Computed values

## single Cl dopant replacing a host atom 4.6 Å under the W(100) surface
rev-vdW-DF2 results
height of Cl above the clean surface's top atoms: -4.11 Å
displacement of Cl from the lattice site: 0.53 Å
distance from Cl to the nearest W: 2.43 Å
Bader charge of Cl: -0.74 e
largest displacement of a host atom: 0.14 Å